Crystal	Symmetry	Case	Functional	Remark	Result
gaseous SeCl(NMe2)	-	name: chloro(dimethylamido)selenium	B2GP-PLYP-D3(BJ)//ωB97X-D3(BJ)	not checked against measurements	ionization energy without geometry relaxation 8.69 eV; first adiabatic ionization energy 8.12 eV; adiabatic electron affinity for forming the anion as weakly bound fragments 1.64 eV; vertical photodetachment energy of the anion (loosely associated fragments) 4.12 eV
Mo(HBr)NBr2 adsorbed on Mo/N-terminated β-Mo2N(001)	-	-	r2SCAN+rVV10//rev-vdW-DF2	the same calculation in rev-vdW-DF2 missed its lab check; a bond is so stretched that an adsorbate may be little more than its pieces; some starts fell apart, so it may be short-lived	reaction energy to form it from solid molybdenum and gaseous HBr, NH3 and H2 -4.06 eV
OH⁻-induced Si–O scission of Si(NHSiH3)(OSiH3)(OH)-OSiH3 (SiON cluster model) in water	-	with 3 extra explicit water molecules and 1 M etchant, via an associative route	ωB97M-V/SMD//B3LYP-D4	this method missed its lab check; the change with temperature is unreliable	overall free-energy barrier ΔG‡ (80 °C, largest climb from the reactants or any earlier minimum) 47.2 kJ mol⁻¹; log10 k (Eyring, per bond, k in s⁻¹, 80 °C, 1 M etchant) 5.9
bare Mo(110)	-	Ti atom (in C6H18N3Ti; bonded to 3 N, and to 2 Mo of the surface) of the adsorbed product of the step Ti(NMe2)4 → Ti(NMe2)3* + NMe2*, coverage 0.89 per nm²	PBEsol ΔSCF on r2SCAN+rVV10 geometries	its lab check passed, but had no case like this; its calibration, in a metal, may not carry over; the product may have lower forms; less sure for a transition metal in a compound	Ti 2p3/2 BE (vs. E_F, one-point calibration to experiment) 454.36 eV
CuAu-ordered AlGaAs2	-	carbon substitutional on gallium (C_{Ga}), ordered compound, μ_i set to the pure elements	rev-vdW-DF2 with HSE06 band edges	not checked against measurements	ΔH_f (E_F = E_VBM + E_g/2) 4.32 eV; most stable charge state with the Fermi level at midgap 1 e
an adatom of Ni on free-standing monolayer 1T-SnS2	-	-	dielectric-dependent range-separated hybrid r2SCAN	a charge is only barely stable	stable charge state at midgap Fermi level 1 e; highest thermodynamically stable charge state 2 e; lowest thermodynamically stable charge state -1 e
excess chlorine atom in a-Ta36Si14N50	-	avg. over cells, lowest-energy site occupancy 1/2, equilibrium with Cl2 (ideal gas)	RPBE on rescaled r2SCAN geometries	not checked against measurements; a most stable site has a host atom moved to another place, and a lower one may have been missed; the glass itself settled at a site, which makes this unsure; a learned potential made the glass	log10 of the gas pressure in bar at 25 °C -1.2; log10 of the gas pressure in bar at 100 °C 0.8; log10 of the gas pressure in bar at 400 °C 4.4
the reaction CH3CH* → CH3* + CH* on Co/Si-terminated CoSi(100)	-	-	harmonic transition-state theory on rev-vdW-DF2	this method missed its lab check on barriers	log10(k_f/s⁻¹) at 200 °C 1.5; log10(k_f/s⁻¹) at 300 °C 3.6; log10(k_f/s⁻¹) at 400 °C 5.1; 300 °C reverse rate constant per site at unit coverages, log10(k/s⁻¹) 4.1
Si (Fd-3m) with Tl on 1.56% of the Si sites (7.7×10²⁰ cm⁻³)	-	periodic array of neutral dopants, at the undoped r2SCAN lattice, no spin-orbit coupling	r²SCAN	not checked against measurements	ΔE on doping of the lowest split VBM level -0.606 eV; spectral weight in the lowest-energy level arising from valence band edge splitting 19 %; energy shift upon doping of the second-lowest component of the split valence band maximum 0.237 eV; spectral weight in the next-to-lowest level arising from valence band edge splitting 78 %
H transfer to the surface, SiH3OC(CH3)(CHC(CH3)(O))* → SiH2OC(CH3)(CHC(CH3)(O))* + H*, on Rh(211)	-	-	harmonic transition-state theory on RPBE//rev-vdW-DF2	a lower, chelated state may have been missed; it probably has a faster way to split; the saddle is mainly another motion than the bond's breaking	log10(k_f/s⁻¹) at 200 °C 11.2; log10(k_f/s⁻¹) at 300 °C 11.5; log10(k_f/s⁻¹) at 400 °C 11.7
cubic boron arsenide	F-43m	molybdenum substitutional on boron (Mo_{B}), q = +1, 2 unpaired spins	r²SCAN	-	Mo-As bond length (4 nearest As atoms) 2.37 angstrom; Mo–As bond-stretching stiffness for each of the 4 As atoms closest to Mo 15.0 eV/Å²
diamond-cubic Ge	Fd-3m	As on Ge's site, at the measured lattice, charge +1, atom: Ge with 3 Ge at 2.45 to 2.46 Å and 1 As at 2.49 Å, 2.5 Å from the defect	HSE06 ΔSCF on r2SCAN geometries	such values missed their lab check; one k-point can split like atoms by about 0.3 eV	Ge 2p BE shift vs. pristine crystal 0.57 eV
AlCl3 adsorbed at the bare (100) facet of ZrN	-	0.73 intact molecules per nm²	r2SCAN+rVV10	-	net QTAIM charge of the adsorbate -0.08 e; work function shift upon adsorption 0.62 eV
first-order saddle point on the gas-phase ligand-exchange pathway from BCl3 + BH3 to BHCl2 + BH2Cl	-	step 1 of 2 on the singlet surface	ωB97X-D3(BJ)	-	unsigned imaginary frequency ν_i 212 cm-1; q_Hirshfeld (first reactant fragment) 0.15 e
reaction SiH3N(CH3)2* → N(CH3)2* + SiH3* on Si-terminated tetragonal MoSi2(112) precovered with 12.1 O per nm²	-	A = 1.24 nm²	rev-vdW-DF2	the layer has a lower arrangement that the search missed; the surface itself rearranges; may include a further rebuilding of the surface	length of the breaking N-Si bond in the transition state 2.29 angstrom; rigid-slab imaginary frequency at the first-order saddle point, given as a positive number 122 cm-1; net atomic Bader charges summed over the adsorbate in the transition state -0.32 e; ΔE_ZPE‡ for the forward reaction -0.06 eV
gas-phase dissociation Mo(EtCp)⁻ → Mo⁻ + EtCp	-	-	ωB97M-V//ωB97X-D3(BJ)	not checked against measurements	dissociation energy at 0 K 2.60 eV